Ta3.75V1.25Ge3 (space group I4/mcm), random alloy
functional: r2SCAN
site-averaged size of the atomic-sphere spin moment on vanadium: 0.55 μ_B

rhombohedral PtAg$_{2}$F$_{6}$ (space group R$\bar{3}$)
functional: r²SCAN+rVV10
area-normalized exfoliation energy: 26.8 meV/Å²
E$_{exfol}$/atom: 94 meV atom⁻¹
IE (monolayer): 7.47 eV
monolayer EA: 4.76 eV

tetragonal ZnCdGe$_{2}$P$_{4}$ (space group I$\bar{4}$), substitutional antimony impurity at the germanium site (SbGe), site 2d at 0 0.5 0.75
functional: r²SCAN with HSE06 band edges
(+/0) defect level above the top of the valence band: 1.36 eV
(+/0) defect level below the bottom of the conduction band: 0.48 eV
(0/−) defect level above the top of the valence band: 1.70 eV
(0/−) defect level below the bottom of the conduction band: 0.15 eV

alpha-quartz SiO$_{2}$, vacancy-carbon pair (VO–CSi)
functional: HSE06
remark: C_Si–v_O(+2) may not be converged
binding energy (energy cost of separating the pair) for C$_\text{Si}$ (q = 0) + V$_\text{O}$ (q = +2) -> (C$_\text{Si}$–V$_\text{O}$) (q = +2): 3.25 eV

Mg3HgS4 (space group Pmn21), (010) surface, ending in MgHgS2 over Mg2S2
functional: r2SCAN
energy of occupied surface states above the valence band maximum: 0.13 eV
mean in-plane tensile surface stress: -0.1 N/m

zinc-blende CdTe (space group F-43m), vacancy of Cd next to a vacancy of Cd
functional: r2SCAN
remark: v_Cd–v_Cd can rearrange into a lower defect
binding energy (energy cost of separating the pair) for V$_\text{Cd}$ (q = -2) + V$_\text{Cd}$ (q = 0) -> (V$_\text{Cd}$–V$_\text{Cd}$) (q = -2): 0.54 eV
binding energy (energy cost of separating the pair) for V$_\text{Cd}$ (q = -2) + V$_\text{Cd}$ (q = -1) -> (V$_\text{Cd}$–V$_\text{Cd}$) (q = -3): -0.26 eV

clinoenstatite-type MgGeO$_{3}$, substitutional fluorine impurity at the oxygen site (FO), site 8f at 0.12 0.26 0.12, in the growth that favours it most
functional: r²SCAN with HSE06 band edges
formation energy at the VBM for charge state +1: -1.85 eV
formation energy at the VBM for charge state 0: 1.87 eV
formation energy at the VBM for charge state -1: 5.64 eV

orthorhombic SiB$_{3}$ (110) (space group Imma), top layer half a plane of B, then Si and 2 B
functional: r2SCAN
perpendicular relaxation of the outermost boron atoms away from the slab's central plane: -0.13 angstrom